Computed values

HSE06@PBE predicts that the (11-20) surface of GaAl2P3 (P3m1) (7.7 Å film) has a computed bandgap of 2.0 eV. vdW-DF-C09 gives a nanosheet of monoclinic HfS2Se2Sn (Pm) (number of layers: 1) a computed bandgap of 0.0 eV. GGA-PBEsol predicts that alpha-elemental chromium(111) (d_slab = 5.7 Å) (remark: doubtful) has a computed bandgap of 0.0 eV. As measured, bulk Cr (bcc, Im-3m) has a band gap of 0 eV (a metal, no gap). WC gives rhombohedral HgS3Zr(11-20) (R-3c) (d_slab = 9.9 Å) a computed bandgap of 1.1 eV. HSE03 predicts that MgVPO6 (Cm) has a computed bandgap of 3.6 eV. HSE06 hybrid DFT predicts that orthorhombic ordered GeS0.5Te0.5 (Pmn21) has a computed bandgap of 0.8 eV. vdW-DF-C09 predicts that a (111) film of LiAu3 (about 9 Å thick, with Pd for the outermost Au) has a computed bandgap of 0.0 eV. GGA-PBE gives monoclinic GeHfN4Si (P21/m) a computed bandgap of 2.2 eV. DFT-LDA predicts that tetragonal AlAs3Ga2(100) (I-4m2) (d_slab = 6.1 Å) has a computed bandgap of 0.2 eV. DFT-LDA gives the (11-20) surface of VSiC2 (P3m1) (7.8 Å film) a computed bandgap of 0.0 eV. HSE06 hybrid DFT gives rhombohedral PbSe2Sn(11-20) (R-3m) (d_slab = 13.0 Å) a computed bandgap of 1.1 eV. PBE0@PBE predicts that the (010) surface of Ta2O5 (Cmmm) (13.0 Å film) has a computed bandgap of 3.5 eV. In experiments on bulk Ta2O5 (phase not stated), the band gap is 4.2 eV (300 K). GGA-PBEsol predicts that the (110) surface of Be3ZnO4 (Amm2) (5.1 Å film) has a computed bandgap of 3.0 eV. HSE06 hybrid DFT gives a nanosheet of gray arsenic (R-3m) (2L) a computed bandgap of 0.6 eV. Experiment gives bulk As (grey amorphous) a band gap of 1.2 eV (300 K). GGA-PBEsol gives Zr4S5O3 (Pm) a computed bandgap of 0.7 eV. r2SCAN meta-GGA predicts that costibite cobalt sulfoantimonide(010) (Pmn21) (d_slab = 9.7 Å) has a computed bandgap of 0.0 eV. Experimentally, bulk CoSbS (phase not stated) has a band gap of 0.69 eV (from high-temperature resistivity, resistivity Arrhenius fit).